Computed values

According to r2SCAN+rVV10, orthorhombic RuK2ONI5 (Pnma, no. 62) has a theoretical band gap of 1.6 eV. At the DFT-HSE06 level, tetragonal Zr5S4 (I4/m, no. 87) shows a theoretical band gap of 0.0 eV. At the DFT-HSE06 level, Ba5GaBr5 (C2/m) shows a theoretical band gap of 0.0 eV. According to DFT-HSE06, orthorhombic InLaGe (Cmcm, no. 63) has a theoretical band gap of 0.0 eV. At the DFT-HSE06 level, Ca2HgCl6 (C2/m) shows a theoretical band gap of 3.8 eV. At the DFT-HSE06 level, BaCo2Sn2O7 (C2/m) shows a theoretical band gap of 2.2 eV. According to DFT-HSE06, TiVO4 (Cmmm) has a theoretical band gap of 2.3 eV. According to DFT-r2SCAN, tetragonal AlMg4Sc5 (P4/mmm, no. 123) has a theoretical band gap of 0.0 eV. According to DFT-HSE06, orthorhombic Bi2PbS4 (Pnma, no. 62) has a theoretical band gap of 1.5 eV. According to DFT-HSE06, NaCa2Al4(CO3)4(OH)8Cl (P4/nmm) has a theoretical band gap of 7.2 eV. According to r2SCAN+U, Li2MnCrO4 (C2/c) has a theoretical band gap of 1.7 eV. At the DFT-r2SCAN level, monoclinic AuCoSe2 (P2_1/m, no. 11) shows a theoretical band gap of 0.0 eV. At the DFT-HSE06 level, orthorhombic WCrO4 (Cmmm, no. 65) shows a theoretical band gap of 0.6 eV. At the DFT-HSE06 level, cubic Zn3Rb4CsF12 (Im-3m, no. 229) shows a theoretical band gap of 0.0 eV. At the DFT-HSE06 level, trigonal InFeAg2O4 (P-3m1, no. 164) shows a theoretical band gap of 1.9 eV. According to DFT-r2SCAN, monoclinic RuWB (C2/m, no. 12) has a theoretical band gap of 0.0 eV. At the DFT-HSE06 level, monoclinic Zr2BaF10 (C2/c, no. 15) shows a theoretical band gap of 8.3 eV. At the DFT-HSE06 level, Sr4CuZnW2O12 (P4/m) shows a theoretical band gap of 3.0 eV. At the DFT-r2SCAN level, tetragonal InCuCa2 (P4/mmm, no. 123) shows a theoretical band gap of 0.0 eV. At the r2SCAN+U+rVV10 level, monoclinic CoTl2Cl4 (P2_1/m, no. 11) shows a theoretical band gap of 3.2 eV. According to r2SCAN+U+rVV10, NaCu2RuCl8 (P-1) has a theoretical band gap of 0.2 eV. According to r2SCAN+rVV10, IrIn4S2 (C2/m) has a theoretical band gap of 0.0 eV. According to DFT-HSE06, monoclinic CsSrC2O6 (C2/c, no. 15) has a theoretical band gap of 0.0 eV. At the DFT-HSE06 level, LaYP2 (R-3m) shows a theoretical band gap of 0.0 eV.